- (11-20)-oriented Hf$_2$CN$_4$ surface in P-3m1, d$_{slab}$ = 8.8 Å: WC calculated VBM–CBM gap 1.95 eV
- cadmium metagermanate perovskite: DFT-LDA calculated VBM–CBM gap 1.30 eV
- (10-10)-oriented CaY$_2$Ag$_6$ surface in P6/mmm, d$_{slab}$ = 14.0 Å: DFT-LDA calculated VBM–CBM gap 0.00 eV
- (1 1 0)-oriented Mg$_3$Ir$_2$Ag surface in P4/mmm, d$_{slab}$ = 6.7 Å: HSE calculated VBM–CBM gap 0.00 eV
- Rh$_6$CoPt$_2$, thin film exposing the (100) face, around 11 Å in thickness, indices relative to the ordered structure's axes, outermost Rh exchanged for Ru: HISS calculated VBM–CBM gap 0.00 eV
- SrCu2Se2 in P-3m1: HISS+SOC calculated VBM–CBM gap 2.08 eV
- Na2LaRuO6 in I4/mmm: N12 calculated VBM–CBM gap 0.00 eV
- La2Pd5Pt3Al6 in Pm: HSE calculated VBM–CBM gap 0.00 eV
- SnGe$_7$Se$_8$ in Cm: TASK calculated VBM–CBM gap 1.42 eV
- (10-10)-oriented Ta$_2$IrAl$_3$ surface in P6$_3$/mmc, d$_{slab}$ = 8.9 Å: HSEsol+SOC calculated VBM–CBM gap 0.00 eV
- Ba$_3$In$_2$Bi$_4$ in C2/m: r²SCAN calculated VBM–CBM gap 0.00 eV
- (11-20)-oriented YHfPt$_4$Ga$_2$ surface in P-6m2, d$_{slab}$ = 4.3 Å: HISS calculated VBM–CBM gap 0.00 eV
- (1 0 0)-oriented Cr$_3$NAs surface in I4/mcm, d$_{slab}$ = 7.9 Å: PBEsol+DMFT calculated VBM–CBM gap 0.00 eV
- (1 0 0)-oriented Au$_5$Ag$_2$ surface in C2/c, d$_{slab}$ = 12.8 Å: HSE calculated VBM–CBM gap 0.00 eV
- scandium dioxide in C2/m: GGA-PBEsol calculated VBM–CBM gap 3.40 eV
- (1 0 0)-oriented CSi$_7$ surface in C2/m, d$_{slab}$ = 11.2 Å: HSE calculated VBM–CBM gap 0.00 eV